Computed values

| crystal | symmetry | system | method | remark | result | expt. |
|---|---|---|---|---|---|---|
| ordered ZnSe₀.₂Te₀.₈ | C2/m, monoclinic | - | LDA | - | electronic density of states near the Fermi level (within about 0.2 eV) 0.363 states/eV per atom | - |
| GaS | - | sheet | MS2 | - | VBM depth below vacuum 6.49 eV | - |
| WNb3 | P4/mmm | +1.6% biaxial strain in the (100) plane | r2SCAN | - | average volume per atom 17.5 Å3/atom | - |
| wurtzite GaAs | P63mc | - | GFN1-xTB (tight binding) | - | B_0 55 GPa | GaAs (F-43m): bulk modulus 74.8 GPa (single crystal, 300 K, from single-crystal elastic constants) |
| Sb₂Te₃ | R3̄m, rhombohedral | biaxially strained by +2% in the (0001) plane | PBEsol+D3(BJ) | - | E_strain 5.822 meV/atom; half-trace of the in-plane stress tensor (compression negative) 1.452 GPa | - |
| GeS | - | 2D sheet | r2SCAN | - | VBM depth below vacuum 5.35 eV | - |
| Bi₃Sb | R3m, rhombohedral | (0001) in-plane biaxial strain of +1.5%, no out-of-plane cell relaxation | B3LYP | - | calculated band gap 0.00 eV | - |
| Mg₆Se₅Te | P3m1, trigonal | - | PBE | - | average volume per atom 28.1 Å3/atom | - |
| Ag4CuNiSn2 | Pm | -3.6% biaxial strain in the (001) plane | PBE | - | electronic density of states near the Fermi level (within about 0.2 eV) 0.378 states/eV per atom; E_strain 9.976 meV/atom; half-trace of the in-plane stress tensor (compression negative) -1.968 GPa | - |
| FeGa2Te4 | P-42m | at 1.5 GPa | PBEsol | - | electronic density of states near the Fermi level (within about 0.4 eV) 0.462 states/eV per atom; largest single-site spin moment (m_max) 2.893 μ_B | - |
| ordered Hf₀.₅Zr₀.₅N | P6̄m2, hexagonal | biaxially strained by +1.5% in the (101̄0) plane | PET-OMat-S (machine-learned potential) | - | E_strain 8.015 meV/atom; half-trace of the in-plane stress tensor (compression negative) 7.184 GPa | - |
| HfMoNbSe₆ | P3m1, trigonal | - | rev-vdW-DF2 | - | density 7.064 g/cm3; mean nearest-neighbour (NN) spacing 2.612 Å; cell parameter a 3.514 Å; cell length c 18.48 Å; average of the 6 shortest interatomic distances from the Mo site 2.583 Å | - |
| NiCuIn | P3m1, trigonal | - | LDA | - | electronic density of states near the Fermi level (within about 0.2 eV) 0.448 states/eV per atom | - |
| SrBi₂O₆ | P3̄1m, trigonal | ε_[0001] = +3%, uniaxial | PBEsol | - | static dielectric constant ε_0 11.8 | - |
| HfSiC₂ | P6₃mc, hexagonal | - | PET-OMAD-S (machine-learned potential) | - | arithmetic mean of the Voigt and Reuss shear moduli 56.24 GPa; polycrystalline Young's modulus (Hill) 151.5 GPa; elastic stiffness coefficient c11 270.9 GPa; elastic stiffness coefficient c12 107.4 GPa; elastic stiffness coefficient c13 103.1 GPa; elastic stiffness coefficient c33 320.1 GPa | - |
| ordered Sc₀.₅In₀.₂₅Al₀.₂₅N | R3̄m, rhombohedral | - | PBE | doubtful: it includes the strain energy of another functional's geometry | ΔH_f -1.28 eV atom⁻¹ | - |